Simulation summary

Within r2SCAN+rVV10, Cr adatom on a free-standing 1H-WS2 monolayer with two neighbouring V_S2 column vacancies, top and bottom S missing in each (transition-state structure for through-plane migration across the sheet) (remark: a lower path may be missing) is found to have an energy cost of deforming the sheet of 2.75 eV.